Calculated properties

LiTiPtIn (F-43m), temperature: 600, carriers: holes, doping: 19
functional: r²SCAN
ratio of the best axis's peak power factor with holes at 600 K by AMSET to the worst axis's at that doping: 1.0
peak figure of merit with holes at 600 K for an assumed lattice: 2.49
holes' deformation potential: 0.8 eV
electronic permittivity, as AMSET was given it: 19.9
static permittivity, as AMSET was given it: 29.5
polar phonon's effective energy: 26 meV

ordered GeSe₀.₅S₀.₅ (Pmc2₁, No. 26), temperature: 600, carriers: holes, doping: 19
functional: r²SCAN
ratio of the best axis's peak power factor with holes at 600 K by AMSET to the worst axis's at that doping: 3.1
peak figure of merit with holes at 600 K for an assumed lattice: 0.57
holes' deformation potential: 2.8 eV
electronic permittivity, as AMSET was given it: 11.8

Cu₂S (P4₃2₁2, No. 96), temperature: 600, carriers: holes, doping: 19
functional: r²SCAN
ratio of the best axis's peak power factor with holes at 600 K by AMSET to the worst axis's at that doping: 5.1
peak figure of merit with holes at 600 K for an assumed lattice: 1.03
holes' deformation potential: 2.6 eV
electronic permittivity, as AMSET was given it: 11.7
static permittivity, as AMSET was given it: 14.3
polar phonon's effective energy: 26 meV